formula & symmetry & system & method & remark & result \\
\hline
monoclinic hafnium(IV) oxide & P21/c & nearest-neighbor N_i–Si_Hf pair, charge +2, spin 1/2, about C1 symmetry, nucleus: O with 1 Si at 1.64 Å and 2 Hf at 2.08 to 2.15 Å, 2.68 Å from the atom with the most spin & r2SCAN on HSE06 geometries & in a test radical the isotropic part was over 25% off the all-electron value & isotropic part of the ¹⁷O hyperfine tensor -4.46 MHz; uniaxial hyperfine constant b of the oxygen-17 nucleus (A∥ = a + 2b) -2.78 MHz \\
α-aluminum(III) oxide & - & nearest-neighbor La_Al–Hf_Al pair, charge +2, spin 1/2, about C1 symmetry, nucleus: O with 3 Al at 1.87 to 1.94 Å, 1 O at 2.08 Å and 1 La at 2.21 Å, 2.08 Å from the atom with the most spin & DD-PBE0 on HSE06 geometries & - & isotropic part of the ¹⁷O hyperfine tensor -83.4 MHz; uniaxial hyperfine constant b of the oxygen-17 nucleus (A∥ = a + 2b) -63.3 MHz; ¹⁷O NQCC -5.61 MHz; N↑ − N↓ in the atom's Voronoi cell 0.365 electrons \\
quartz (silicon(IV) oxide) & P3221 & nearest-neighbor Cu_i–Ge_Si pair, charge 0, spin 1/2, about C1 symmetry, nucleus: O with 1 Si at 1.61 Å, 1 Cu at 1.93 Å and 1 Ge at 2.09 Å, 1.93 Å from the atom with the most spin & PBEsol on HSE06 geometries & this charge is never the stable one & isotropic part of the ¹⁷O hyperfine tensor -162 MHz; uniaxial hyperfine constant b of the oxygen-17 nucleus (A∥ = a + 2b) -29.8 MHz; ¹⁷O NQCC -2.88 MHz; N↑ − N↓ in the atom's Voronoi cell 0.187 electrons \\
HfZrO4 & Pc & W on Hf's site, polar orthorhombic phase, Hf and Zr in alternate (001) planes, charge +1, spin 1/2, about C1 symmetry, nucleus: O with 1 W at 2.06 Å, 2 Zr at 2.17 to 2.32 Å and 1 Hf at 2.28 Å, 2.06 Å from the atom with the most spin & PBEsol on HSE06 geometries & - & isotropic part of the ¹⁷O hyperfine tensor 1.46 MHz; uniaxial hyperfine constant b of the oxygen-17 nucleus (A∥ = a + 2b) -4.56 MHz; ¹⁷O NQCC -1.90 MHz; N↑ − N↓ in the atom's Voronoi cell 0.042 electrons \\